crystal & space group & system & functional & remark & defect formation energy [eV] \\
\hline
Ti2C & Fd-3m & neutral Ti vacancy, 24-atom cell, Ti-rich & DFT-PBEsol & - & 5.2 \\
Co2AuSe4 & I41/amd & neutral Au vacancy, 28-atom cell, from the pure elements & DFT-PBEsol & - & 0.3 \\
KNa4I5 & Immm & neutral I vacancy (site 2 of 3), 30-atom cell, from the pure elements & vdW-DF-cx & doubtful: it includes the strain energy of another functional's geometry & 3.9 \\
Y2Ru3Cu & R-3m & neutral Y-on-Cu antisite, 24-atom cell, from the pure elements & DFT (LDA) & doubtful: it includes the strain energy of another functional's geometry & 1.0 \\
BaMgAg & I4/mmm & neutral Mg interstitial, 30-atom cell, from the pure elements & MACE-MPA-0 (machine-learned potential) & - & 1.2 \\
Al$_6$GaPAs$_6$ & R3m & V$_{As}^{×}$ defect (site 2 of 6), 42-atom cell, chemical potentials of the pure elements & DFT (LDA) & doubtful: it includes the strain energy of another functional's geometry & 4.1 \\
SnSi$_2$ & P2/m & Si$_{Sn}^{×}$ defect (next to 2 Si and 2 Sn), Sn-rich case, periodic cell with 24 atoms & DFT-HSE06 & - & -0.4 \\
ZnMg$_5$O$_6$ & P4/mmm & Zn$_{Mg}^{×}$ defect (site 1 of 3), 48-atom cell, chemical potentials of the pure elements & DFT (LDA) & doubtful: it includes the strain energy of another functional's geometry & 3.0 \\
Sc5In4Ga & P4/mmm & neutral In-on-Ga antisite, 40-atom cell, from the pure elements & r2SCAN+SOC & doubtful: it includes the strain energy of another functional's geometry & 0.4 \\
IrCu2Al3 & P4/mmm & neutral N interstitial, 24-atom cell, from the pure elements & DFT-r2SCAN & - & 0.8 \\
Na3N & Pm-3m & neutral N vacancy, 32-atom cell, N-rich & DFT (LDA) & - & 0.7 \\
Ga$_2$MnO$_4$ & I$\bar{4}$ & V$_{O}^{×}$ defect, 35-atom cell, chemical potentials of the pure elements & r2SCAN+rVV10 & - & 4.2 \\
Al$_3$GaIn$_2$Sb$_6$ & Pm & Ga$_{In}^{×}$ defect (site 1 of 2), 24-atom cell, chemical potentials of the pure elements & DFT-PBEsol & - & -0.1 \\
CaTaPd6 & P4/mmm & neutral H interstitial, 32-atom cell, from the pure elements & OFR2 & doubtful: it includes the strain energy of another functional's geometry & -0.2 \\
CoMo$_6$Ti & C2/m & V$_{Mo}^{×}$ defect (next to 3 Co, 10 Mo and 1 Ti), 24-atom cell, chemical potentials of the pure elements & r2SCAN+rVV10 & doubtful: it includes the strain energy of another functional's geometry & 2.9 \\
MgCdIn4O8 & C2/m & neutral O vacancy (next to 1 Cd, 2 In and 1 Mg), 28-atom cell, from the pure elements & vdW-DF-cx & doubtful: it includes the strain energy of another functional's geometry & 3.4 \\
AlNi$_2$Ti & P6$_3$/mmc & Ni$_{Ti}^{×}$ defect, 32-atom cell, chemical potentials of the pure elements & mBEEF & doubtful: it includes the strain energy of another functional's geometry & 2.1 \\
Pd$_3$ZrGe$_3$Si & Pm & Si$_{Ge}^{×}$ defect (next to 4 Ge, 5 Pd and 1 Zr), 32-atom cell, chemical potentials of the pure elements & DFT-HSE06 & doubtful: it includes the strain energy of another functional's geometry & -0.1 \\
Ta2W2S3Se5 & P3m1 & neutral Se-on-W antisite (site 1 of 2), 48-atom cell, from the pure elements & PET-OMat-S (machine-learned potential) & doubtful: it includes the strain energy of another functional's geometry & 4.7 \\
Sc2PdAg & P4/mmm & neutral Ag vacancy, 32-atom cell, from the pure elements & OFR2 & doubtful: it includes the strain energy of another functional's geometry & 1.4 \\
CdPd3O4 & Pm-3n & neutral Cd vacancy, 32-atom cell, from the pure elements & DFT-PBEsol & - & 1.1 \\
ordered In$_{0.625}$Ga$_{0.375}$Te & I4/mmm & Ga$_{Te}^{×}$ defect (next to 1 Ga and 5 In), 32-atom cell, chemical potentials of the pure elements & r2SCAN+D3(BJ) & doubtful: it includes the strain energy of another functional's geometry & 1.2 \\
Co$_2$SrN$_2$ & I4/mcm & B$_{i}^{×}$ defect, 30-atom cell, chemical potentials of the pure elements & DFT-PBEsol & - & 1.0 \\
Sn$_3$CuAu$_2$ & P312 & Sn$_{i}^{×}$ defect, 36-atom cell, chemical potentials of the pure elements & DFT-r2SCAN & - & 1.3 \\